Computed values

Task: estimate the SCAN+rVV10 result for Fe3In4 (C2/m).
Answer: density of states within about 0.4 eV of the Fermi level 0.572 states/eV per atom and largest spin moment on one atom 2.556 μB

Task: estimate the HSE06+D3 result for C₁₈H₁₆O₄S₂ (P2₁/c, #14) (under 2 GPa pressure).
Answer: calculated band gap 3.45 eV